{"formula": "Ti2Nb2C3", "sg": "I4/mmm", "case": "on the lattice of Ti2W2C3", "xc": "vdW-DF-cx", "DOS within ~0.2 eV of E_F [states/eV per atom]": 0.566}
{"formula": "orthorhombic AlCsSeS", "sg": "No. 40", "case": "-0.5% uniaxial strain along [001]", "xc": "DFT-HSE06", "volume per atom [Å^3/atom]": 37}
{"formula": "L12-ordered CuAu3", "case": "-1.5% uniaxial strain along [111]", "xc": "DFT-HSE06", "remark": "without LO-TO splitting", "highest-frequency Γ mode without LO–TO splitting [cm^-1]": 158}
{"formula": "tetragonal CuNiIr", "sg": "No. 107", "case": "at 7.5 GPa", "xc": "DFT-r2SCAN", "remark": "without LO-TO splitting", "highest-frequency Γ mode without LO–TO splitting [cm^-1]": 280}
{"formula": "orthorhombic Ca2SrSSe2", "sg": "No. 71", "case": "-3.6% biaxial strain in the (001) plane", "xc": "DFT-PBEsol", "remark": "without LO-TO splitting", "highest-frequency Γ mode without LO–TO splitting [cm^-1]": 274}
{"formula": "hexagonal Pd2Ge", "sg": "No. 189", "xc": "MS0", "formation energy from the elements [eV/atom]": -0.6}
{"formula": "LN-type SnZnO3", "xc": "DFT-HSE06", "volume per atom [Å^3/atom]": 11}
{"formula": "AgLaZnIn2", "sg": "I-4m2", "xc": "DFT-PBEsol", "ρλ product along [001] [10⁻¹⁶ Ω m²]": 12.91}
{"formula": "rhombohedral Al2Ga2Sc3N7", "sg": "No. 166", "xc": "optB88-vdW", "remark": "doubtful: it includes the strain energy of another functional's geometry", "formation energy from the elements [eV/atom]": -1.3}
{"formula": "trigonal ZrHf2S2Se4", "sg": "No. 156", "xc": "rVV10", "electron effective mass [m_0]": 0.61}
{"formula": "tetragonal ZnPd6Y", "sg": "No. 123", "xc": "DFT-PBEsol", "elastic stiffness c33 [GPa]": 197.1, "elastic stiffness c44 [GPa]": 80.49, "ν_VRH": 0.363, "longitudinal sound velocity v_l (polycrystalline) [km s⁻¹]": 4.612, "polycrystalline shear wave velocity [km s⁻¹]": 2.139, "Debye temperature from elastic constants [K]": 287.8}
{"formula": "NiAu", "sg": "P4/nmm", "xc": "DFT-r2SCAN", "a [Å]": 2.834, "volumetric mass density [g/cc]": 15.05, "⟨d_NN⟩ [Å]": 2.530, "d_min(Ni–first shell) [Å]": 2.392}
{"formula": "tetragonal Au2RhSc", "sg": "No. 123", "case": "+3% uniaxial strain along [110]", "xc": "DFT-r2SCAN", "frequency of the lowest Γ-point optical mode (negative values denote imaginary frequencies) [cm^-1]": 93.51}
{"formula": "orthorhombic HfSi2GeO8", "sg": "No. 35", "xc": "HSE06+BSE", "n_BSE(589 nm)": 1.962}
{"formula": "tetragonal PoAlGaSe4", "sg": "No. 82", "xc": "r²SCAN+D4", "static relative permittivity": 14}
{"formula": "Zr3FeZn2", "sg": "P4/mmm", "xc": "r²SCAN+rVV10", "formation energy from the elements [eV/atom]": -0.2}